formula & space group & case & theory & remark & result \\
\hline
gaseous SbO2 & - & name: antimony dioxide & binary-encounter-Bethe (BEB) theory on G0W0 levels//ωB97X-D3(BJ) & not checked against measurements & E(σ_max) for electron-impact ionization 80 eV \\
ordered Mg0.75Cd0.25Te & P-43m & S substitutional on Te, an ordered alloy & HSE & - & single stable charge state of the dopant 0.00 e \\